Simulation summary

crystal; space group; functional; bulk modulus B0 [GPa]
hexagonal BiIn2; #194; r2SCAN+rVV10; 45
Hf2Nb3P2; C2/m; DFT-r2SCAN; 178
Ti5Ru3; P4/mmm; DFT-r2SCAN; 188
orthorhombic MoO8P2; #18; r2SCAN+rVV10; 53
tetragonal Al4Fe3Ni; #123; DFT-r2SCAN; 143
trigonal As2BaCu2La; #164; DFT-r2SCAN; 73
rhombohedral CrMo3Zr2; #166; DFT-r2SCAN; 173
SrScTiPt2; I-4m2; DFT-r2SCAN; 95
C16H8F4I2N4; P-1; r2SCAN+rVV10; 16
orthorhombic AuPd6Zn2; #69; DFT-r2SCAN; 168
MgNi2O4; I41/a; r2SCAN+U; 177
orthorhombic Al2AuZr; #63; DFT-r2SCAN; 130